First-principles data

formula  symmetry  system  theory  remark  result  measured
orthorhombic RuSiTi<sub>2</sub>  Cmcm, No. 63  -  DFT (r2SCAN)  -  volumetric mass density 6.34 g/cm^3; E<sub>compound</sub> − E<sub>competing</sub> phases 43 meV atom⁻¹; cohesive energy 5.89 eV per atom; DOS at the Fermi level 0.39 per eV per atom  -
monoclinic Cu<sub>3</sub>LiO<sub>6</sub>Ti<sub>2</sub> (1 1 0)  C2/m, No. 12  -  DFT (r2SCAN)  -  surface energy per unit area 0.79 J/m²  -
tetragonal B<sub>2</sub>Fe<sub>2</sub>IrMn  I4<sub>1</sub>md, No. 109  -  DFT (r2SCAN)  -  maximum local moment m<sub>max</sub> 2.99 μB; magnetization 0.00 T; magnitude of the spin polarization at the Fermi level 0.00 %; E(lowest non-FM order) − E(FM) -11 meV per magnetic atom  -
triclinic Cu<sub>3</sub>O<sub>3</sub>Si  P1, No. 1  -  DFT (r2SCAN)  -  magnetization M 0.01 Bohr magnetons per atom  -
monoclinic BO<sub>6</sub>PdTa  P2/m, No. 10  -  DFT (r2SCAN)  -  E<sub>f</sub> -2.02 eV per atom  -
cubic AcNiO<sub>3</sub>  Pm-3m, No. 221  -  r2SCAN+U  -  E<sub>f</sub> -2.48 eV per atom  -
tetragonal NaSi<sub>2</sub>W  P4/nmm, No. 129  -  DFT (r2SCAN)  -  volumetric mass density 6.04 g/cm^3; E<sub>compound</sub> − E<sub>competing</sub> phases 38 meV atom⁻¹; cohesive energy 4.79 eV per atom; DOS at the Fermi level 0.22 per eV per atom  -
triclinic F<sub>7</sub>FeRe  P-1, No. 2  -  r2SCAN+U+rVV10  -  magnetization M 0.00 Bohr magnetons per atom  -
rhombohedral Sb<sub>3</sub>SnTe  R-3m, No. 166  -  r2SCAN+rVV10  -  E<sub>f</sub> -0.10 eV per atom  -
rhombohedral CoGaS<sub>5</sub>Ta  R3m, No. 160  -  r2SCAN+rVV10  the magnetic order is undecided  maximum local moment m<sub>max</sub> 0.32 μB; magnetization 0.05 T; magnitude of the spin polarization at the Fermi level 65 %; E(lowest non-FM order) − E(FM) 0.0 meV per magnetic atom  -
LiFeAsO4  Pc  -  r2SCAN+U  the magnetic order is undecided  maximum local moment m<sub>max</sub> 3.37 μB; magnetization 0.00 T; E(lowest non-FM order) − E(FM) 0.0 meV per magnetic atom  -
orthorhombic Ge<sub>2</sub>K<sub>2</sub>LiRbSi<sub>2</sub>  Pnma, No. 62  -  DFT (r2SCAN)  -  calculated E<sub>g</sub> 1.68 eV  -
trigonal Bi<sub>5</sub>ScSn<sub>3</sub>  P3m1, No. 156  -  r2SCAN+rVV10  -  volumetric mass density 7.97 g/cm^3; E<sub>compound</sub> − E<sub>competing</sub> phases 36 meV atom⁻¹; cohesive energy 3.19 eV per atom; DOS at the Fermi level 0.12 per eV per atom  -
hexagonal ordered Zr<sub>0.5</sub>Ti<sub>0.5</sub>Mn<sub>2</sub>  P6<sub>3</sub>mc, No. 186  -  DFT (r2SCAN)  -  modulus of elasticity in shear 83 GPa; Young's modulus of elasticity 187 GPa  -
Cs2ZnGe4S10  I-4  -  hybrid DFT (HSE06)  -  cell volume per atom 31.0 A^3/atom  -
triclinic Ba<sub>2</sub>GeP<sub>4</sub>Si  P1, No. 1  -  DFT (r2SCAN)  -  calculated smallest direct band-gap energy E<sub>g</sub>,dir 0.94 eV  -
tetragonal AlFeTi  I4mm, No. 107  -  DFT (r2SCAN)  -  B<sub>0</sub> 125 GPa  -
monoclinic ErYO₂(SeO₄)  P2₁/c  -  r2SCAN+rVV10  4f moments left out  magnetization M 0.00 Bohr magnetons per atom  -
orthorhombic O<sub>8</sub>Ru<sub>3</sub>  Cmmm, No. 65  -  DFT (r2SCAN)  -  modulus of elasticity in shear 58 GPa; Young's modulus of elasticity 156 GPa  -
rhombohedral Os<sub>5</sub>Ru<sub>4</sub>Sb<sub>4</sub>Ti<sub>7</sub>  R3m, No. 160  -  DFT (r2SCAN)  -  calculated E<sub>g</sub> 0.32 eV  -
BeSiN2  P-4m2  -  DFT (r2SCAN)  -  mean linear thermal expansion coefficient at 300 K within the full quasi-harmonic approximation (r2SCAN) 3.1 ×10⁻⁶ K⁻¹; percentage of the positive CTE contribution offset by negative-Grüneisen modes at 300 K (r2SCAN) 0.00 %  -
K3AlF6  Fm-3m  -  DFT (r2SCAN)  -  E<sub>f</sub> -3.42 eV per atom  K3AlF6 (I41/a): formation enthalpy = -3358.1 kJ/mol
triclinic FePb<sub>2</sub>Sb  P-1, No. 2  -  r2SCAN+rVV10  -  volumetric mass density 8.83 g/cm^3; E<sub>compound</sub> − E<sub>competing</sub> phases 59 meV atom⁻¹; cohesive energy 3.45 eV per atom; DOS at the Fermi level 0.37 per eV per atom  -
FeCoPt2  I4/mmm  -  DFT (r2SCAN)  -  B<sub>0</sub> 220 GPa  -
orthorhombic Ce<sub>2</sub>Co<sub>3</sub>N<sub>2</sub>P<sub>2</sub>  Cmcm, No. 63  -  r2SCAN+rVV10  -  volumetric mass density 7.57 g/cm^3; E<sub>compound</sub> − E<sub>competing</sub> phases 53 meV atom⁻¹; cohesive energy 5.61 eV per atom; DOS at the Fermi level 0.83 per eV per atom  -
tetragonal La<sub>5</sub>N<sub>6</sub>Ni<sub>2</sub>Sr  P4/mmm, No. 123  -  DFT (r2SCAN)  -  E<sub>f</sub> -1.24 eV per atom  -
rhombohedral AlC<sub>2</sub>NaO<sub>6</sub>  R-3, No. 148  -  G0W0@r2SCAN  -  calculated difference between the direct and fundamental G0W0 band gaps without excitonic effects 0.58 eV  -
monoclinic niobium dioxyfluoride  Cc, No. 9  nonmagnetic calculation  r2SCAN+U+rVV10  -  cell volume per atom 13.8 A^3/atom  -
trigonal S<sub>5</sub>Te<sub>2</sub>  P3<sub>1</sub>21, No. 152  -  r2SCAN+rVV10  -  magnetization M 0.00 Bohr magnetons per atom  -
tetragonal O<sub>16</sub>Si<sub>3</sub>V<sub>8</sub>  P-4m2, No. 115  -  r2SCAN+U  -  maximal altermagnetic spin-splitting energy 0.27 eV; mean altermagnetic band splitting 0.044 eV; energy gain of the most stable altermagnetic configuration over the lowest non-altermagnetic one 2.2 meV per magnetic atom  -
triclinic AlPdScTe<sub>5</sub>  P-1, No. 2  -  r2SCAN+rVV10  -  cell volume per atom 28.6 A^3/atom  -
Bi2PoTe2  R-3m  -  r2SCAN+rVV10  -  modulus of elasticity in shear 19 GPa; Young's modulus of elasticity 47 GPa  -